| Crystal | Space group | System | Method | Remark | Result |
|---|---|---|---|---|---|
| 3C-carborundum | F-43m, cubic | F-for-C substitution (F_C), N↑ − N↓ equivalent to 1 μB at q = +2 and 0 μB at q = +1 | DFT-HSE06 | such values missed their lab check | relaxation energy (charge +2, from the geometry of charge +1) 1.09 eV; relaxation energy (charge +1, from the geometry of charge +2) 0.40 eV |
| diamond cubic Si | Fd-3m | Pt on Si's site next to Te on Si's site, net spin 0 μB at charge +2 and 1 μB at charge +1 | DFT-r2SCAN | such values missed their lab check | relaxation energy (charge +2, from the geometry of charge +1) 0.11 eV; Huang Rhys factor (charge +2, from the geometry of charge +1) 6.5; effective phonon energy (charge +2, along the +2/+1 configuration coordinate) 17 meV; relaxation energy (charge +1, from the geometry of charge +2) 0.09 eV; Huang Rhys factor (charge +1, from the geometry of charge +2) 5.2; effective phonon energy (charge +1, along the +2/+1 configuration coordinate) 17 meV |
| wurtzite aluminium nitride | - | Mo-for-Al substitution (Mo_Al), N↑ − N↓ equivalent to 2 μB at q = +1 and 1 μB at q = 0 | DFT-r2SCAN | the spin is unsure; such values missed their lab check | relaxation energy (charge +1, from the geometry of charge 0) 0.72 eV; Huang Rhys factor (charge +1, from the geometry of charge 0) 17; effective phonon energy (charge +1, along the +1/0 configuration coordinate) 35 meV; relaxation energy (charge 0, from the geometry of charge +1) 0.71 eV; Huang Rhys factor (charge 0, from the geometry of charge +1) 16; effective phonon energy (charge 0, along the +1/0 configuration coordinate) 35 meV |
| β-trisilicon tetranitride | - | Al-H pair (Al_Si–H_i), N↑ − N↓ equivalent to 1 μB at q = -1 and 0 μB at q = -2 | DFT-HSE06 | one charge is never the lowest (negative U); it has rearranged away from the named sites; the pair isn't bound at some charges; such values missed their lab check | relaxation energy (charge -1, from the geometry of charge -2) 2.04 eV; relaxation energy (charge -2, from the geometry of charge -1) 1.74 eV |